DFT results

* YSc3Ni4 in R-3m: GAM density of states N(E) averaged over approximately EF ± 0.2 eV 0.689 states/eV per atom
* MgMo4Ir5 in P4/mmm: SOGGA density of states N(E) averaged over approximately EF ± 0.2 eV 0.537 states/eV per atom